First-principles data

surface reaction Hf(NH2)Cl4_ads → Hf(NH2)Cl3_ads + Cl_ads on HfN(100), Hf/N termination
functional: r²SCAN+rVV10//rev-vdW-DF2
remark: this method puts whole depositions too far uphill; the program warned about an electronic state
ΔE of reaction with adsorbates at infinite separation: -0.46 eV

amorphous InGaZnO4, Zn atom (bonded to 4 O; 3.07 Å from the defect) at an O vacancy holding one H (charge -1; as H on metal; the missing O was bonded to 2 In and 2 Zn; nearest metals Zn at 1.6 Å, Zn at 2.2 Å, In at 2.3 Å, In at 2.6 Å and Zn at 3.1 Å)
functional: r2SCAN
remark: such values missed their lab check; a learned potential made the glass; it may ionize in a larger cell; metals trap two of the electrons, and in HSE06 such forms are almost never as stable as charge +1; includes a lasting rearrangement of the glass
⁶⁷Zn NMR quadrupolar coupling parameter C_Q: 24.5 MHz
quadrupole asymmetry parameter η: 0.37

α-Al2O3 [R-3c], interstitial Ru, net spin 2 μB at charge 0 and 1 μB at charge -1
functional: HSE06
remark: the spin is unsure; a lower electronic state was found; one charge is never the lowest (negative U); one vibration describes it poorly; from an extrapolated curve; such barriers missed their lab check, and real ones can be far lower
height of the crossing point above the initial-state minimum in the configuration coordinate diagram, electron capture at q = 0: 0.66 eV
nonradiative electron capture barrier in the Marcus approximation, charge state 0 before capture: 0.18 eV
Marcus barrier height for hole trapping at the defect with charge -1: 1.25 eV

F-terminated α-quartz SiO2(0001) (9.7 F/nm²), etch step (*O)SiF3 + FNO(g) → *ONO + SiF4(g) (FNO breaking the last Si-O back bond; once the site has reacted with 1 HF), 1.44 nm² cell
functional: r²SCAN+rVV10
remark: this method missed its lab check on barriers; a lower path may exist
activation barrier relative to the adsorbed reactants: 0.97 eV
relative TS energy (separated reactants = 0): 0.70 eV
E_a,rev (from adsorbed products): 1.17 eV
effective activation energy E_a,eff (largest rise from any state to any subsequent state, desorption included): 0.97 eV